Task: estimate the r²SCAN+rVV10 result for P-6m2 WC(10-10) on Fm-3m HfN(100).
Answer: separation work 3.64 J m-2, minimum atom–atom distance between film and substrate 2.22 Å and work function difference (WC minus HfN) 3.33 eV

Task: estimate the r²SCAN+rVV10 result for Si(100)/ZnAs2(100).
Answer: minimum atom–atom distance between film and substrate 2.33 Å

Task: estimate the r²SCAN+rVV10 result for SnO2(101)/FeSe2(001).
Answer: separation work 1.29 J m-2, minimum atom–atom distance between film and substrate 1.82 Å and interface dipole (ID) 1.37 eV

Q: What does r²SCAN+rVV10 give for WO3(001)/Sr2TiO4(001)?
A: The separation work is 0.437 J m-2, the minimum atom–atom distance between film and substrate is 2.62 Å and the interface dipole (ID) is 1.43 eV.

Q: What does r²SCAN+rVV10 give for cubic NbN(100)/CuTe(001)?
A: The separation work is 1.11 J m-2, the minimum atom–atom distance between film and substrate is 2.99 Å and the work function difference (NbN minus CuTe) is -1.63 eV.

Task: estimate the r²SCAN+rVV10 result for bilayer GeP2S6.
Answer: normal stiffness 56.4 GPa/nm, interfacial shear stiffness 12.5 GPa/nm and vertical distance between the layers' facing surface atoms 3.21 Å

Task: estimate the HSE06 with r²SCAN's spin-orbit shift result for a Bi2Se3/HfS2 heterobilayer.
Answer: theoretical band gap of HfS2 2.01 eV and theoretical band gap of Bi2Se3 0.915 eV

Q: What does r²SCAN+rVV10 give for I-42m Zr3GeO8(101) on P-3m1 CaMg2N2(0001)?
A: The separation work is 1.93 J m-2, the minimum atom–atom distance between film and substrate is 1.92 Å and the interface dipole (ID) is 0.981 eV.

Q: What does r²SCAN+rVV10 give for TaBO4(110)/Bi2MoO6(110)?
A: The separation work is 1.09 J m-2, the minimum atom–atom distance between film and substrate is 2.01 Å and the interface dipole (ID) is 1.52 eV.

Q: What does r²SCAN+rVV10 give for AlN(10-10)/AlGaN2(010) [wurtzite (10-10)]?
A: The separation work is 4.61 J m-2, the minimum atom–atom distance between film and substrate is 1.89 Å and the interface dipole (ID) is -0.391 eV.

Task: estimate the r²SCAN+rVV10 with HSE06 band edges result for a BaSiF6(11-20)/Cs2SnCl6(111) junction.
Answer: valence-band offset (BaSiF6 minus Cs2SnCl6) -2.10 eV and conduction-band offset (BaSiF6 minus Cs2SnCl6) 4.29 eV

Q: What does G0W0 from r²SCAN, with the vacuum from r²SCAN give for the (110) surface of rutile GeO2 (P42/mnm)?
A: The G₀W₀ ionisation potential (IP) is 9.90 eV and the depth of the G0W0 quasiparticle conduction band edge below the vacuum level is 5.50 eV.

Task: estimate the DFT-r2SCAN result for TaWGaC (P63mc).
Answer: ΔHf -0.2 eV per atom

Task: estimate the HSE06 with spin–orbit coupling result for In0.1875Ga0.8125As0.25Sb0.75/In0.1875Al0.8125As0.1875Sb0.8125 on GaSb(001).
Answer: conduction-band offset (In0.1875Al0.8125As0.1875Sb0.8125 minus In0.1875Ga0.8125As0.25Sb0.75) 0.801 eV, valence-band offset (In0.1875Ga0.8125As0.25Sb0.75 minus In0.1875Al0.8125As0.1875Sb0.8125) 0.343 eV, theoretical band gap of In0.1875Ga0.8125As0.25Sb0.75 0.313 eV and theoretical band gap of In0.1875Al0.8125As0.1875Sb0.8125 1.46 eV

Q: What does DFT-r2SCAN give for RuO2 on ZnS(110)?
A: The interfacial energy σ is 0.116 J m-2.

Q: What does DFT-r2SCAN give for the AlSi3–Al2O3 interface (remark: a learned potential made the glass)?
A: The Φm of the separated electrode is 4.45 eV and the rigid work of separation is 2.02 J m-2.

Q: What does r²SCAN+rVV10 give for Fm-3m RbF(100) on I4/mmm Ba2SnO4(001)?
A: The separation work is 0.855 J m-2, the minimum atom–atom distance between film and substrate is 2.69 Å and the interface dipole (ID) is -0.377 eV.

Task: estimate the r²SCAN+rVV10 result for P63/mmc Ti(10-11) on F-43m CdS(110) (remark: this method failed a lab check: work of separation).
Answer: separation work 2.69 J m-2

Q: What does HSE06 with spin–orbit coupling give for In0.25Ga0.75As0.3125Sb0.6875/AlAs0.125Sb0.875 on InAs(001)?
A: The conduction-band offset (AlAs0.125Sb0.875 minus In0.25Ga0.75As0.3125Sb0.6875) is 0.773 eV, the valence-band offset (In0.25Ga0.75As0.3125Sb0.6875 minus AlAs0.125Sb0.875) is 0.387 eV, the theoretical band gap of In0.25Ga0.75As0.3125Sb0.6875 is 0.336 eV and the theoretical band gap of AlAs0.125Sb0.875 is 1.50 eV.

Q: What does r²SCAN+rVV10 with HSE06 band edges give for a rhombohedral LaAlO3(11-20)/Y2O3(110) junction?
A: The valence-band offset (LaAlO3 minus Y2O3) is 0.225 eV and the conduction-band offset (LaAlO3 minus Y2O3) is -0.210 eV.

Q: What does r²SCAN+rVV10 give for Pm-3m SrTiO3(110) on P63/mmc CuScO2(11-22), fit 3?
A: The separation work is 1.69 J m-2, the minimum atom–atom distance between film and substrate is 1.85 Å and the interface dipole (ID) is 0.437 eV.

Q: What does DFT-r2SCAN give for the MgTa–SiO2 interface (remark: a learned potential made the glass)?
A: The effective gate work function φm,eff is 3.35 eV, the Φm of the separated electrode is 3.28 eV and the rigid work of separation is 1.29 J m-2.

Q: What does DFT-r2SCAN give for Cr5B6 (No. 65) (partner: MgO(001))?
A: The work of adhesion to MgO(001) (r2SCAN) is 2.20 J m-2 and the r2SCAN ratio of work of adhesion on MgO(001) to work of cohesion is 0.38.

Task: estimate the r²SCAN+rVV10 result for Au(111)/GaSb(111)B, fit 2 (remark: this method failed a lab check: work of separation).
Answer: separation work 1.40 J m-2